First-principles data

HfTiSi2O8 (space group Immm) | MS2 (remark: doubtful: it includes the strain energy of another functional's geometry) | formation energy referenced to the Cmmm phases of TiSiO₄ and HfSiO₄ 6.235 meV per atom